According to r2SCAN+rVV10 with HSE06 band edges, P-31m Li2ZrF6(10-10) on I4/mmm Ca4As2O(103) has a valence-band offset (Li$_2$ZrF$_6$ minus Ca$_4$As$_2$O) of -6.74 eV and a conduction-band offset (Li$_2$ZrF$_6$ minus Ca$_4$As$_2$O) of 0.38 eV.